Simulation summary

Calculations on hexagonal ordered Ba$_{0.5}$Ca$_{0.5}$Rh$_{3}$Ge$_{2}$ [P6/mmm, no. 191] with HSE06 (remark: doubtful: the cell and its end members may not have kept one structure) yield a mixing energy relative to BaRh$_{3}$Ge$_{2}$ and CaRh$_{3}$Ge$_{2}$ in the P6/mmm structure of 11.55 meV per atom.